DFT results

According to rev-vdW-DF2, trisilylamine adsorbed on bare Ru(0001) (coverage 0.99 per nm², reacted: split into Si3NH6 (on Ru) and 3 × H (on Ru), 3 Si-H bonds opened) has a length of the shortest adsorbate-to-surface Si-Ru bond of 2.37 Å.
At the rev-vdW-DF2 level, SiF2 adsorbed on Ru/Si-terminated CsCl-type RuSi(110) shows a d(Si_ads–Ru_surf), shortest of 2.42 Å, a shortest Si_ads–Si_surf distance of 2.91 Å and a F–Si bond distance in the adsorbate of 1.61 Å.